When the point defect In_Pb in PbMgF6 [R-3] (1 in 4) is calculated with r2SCAN, the total spin magnetic moment of the cell is 1 μB and the largest atomic spin magnetic moment is 0.139 μB.